First-principles data

Formula & Symmetry & Method & Average atomic basin volume of zinc from Bader analysis [Å³] & Average atomic basin volume of cobalt from Bader analysis [Å³] & Average atomic basin volume of rhodium from Bader analysis [Å³] & Average atomic basin volume of oxygen from Bader analysis [Å³] \\
\hline
orthorhombic RhCoZnO$_{4}$ & Imma & r2SCAN+U & 10.8 & 7.2 & 11.5 & 10.5 \\